DFT results

According to PET-OMAD-S (machine-learned potential), Ge2Hf3SiN8 [Pm] has a formation energy of -1.0 eV per atom.

At the PET-OMat-S (machine-learned potential) level, Ti3WCN [Imm2] shows a formation energy of -0.8 eV per atom.

According to DFT (r2SCAN), As3Cl3Cs4 [Cm] has a formation energy of -1.3 eV per atom.

According to PET-OMat-S (machine-learned potential), As7B5PSc3 [Pm] has a formation energy of -0.2 eV per atom.